First-principles data

crystal  space group  method  result  experimental value
AuGaTe$_2$  P3m1, no. 156  LDA  a 4.392 Å; unit-cell parameter c 7.055 Å; ρ 7.353 g cm⁻³; avg. NN distance r$_{NN}$ 2.636 Å; shortest Te–neighbor distance in the first coordination shell 2.590 Å; d$_{max}$ from Te to its first coordination shell 2.752 Å  -
hexagonal CsMgCl3  P63/mmc  PBE  a 7.447 Å; unit-cell parameter c 6.259 Å; ρ 2.912 g cm⁻³; avg. NN distance r$_{NN}$ 2.760 Å; shortest Cs–neighbor distance in the first coordination shell 3.728 Å; d$_{max}$ from Cs to its first coordination shell 3.899 Å  a = 7.269, c = 6.187 Å (hexagonal, CsNiCl3 type, single crystal, X-ray diffraction), density = 3.07 g/cm³ (hexagonal, CsNiCl3 type, single crystal, directly measured density)